Task: estimate the HSE06 result for tetragonal Ag2BeSnTe4 (space group I-4, no. 82).
Answer: enthalpy of formation -0.3 eV atom⁻¹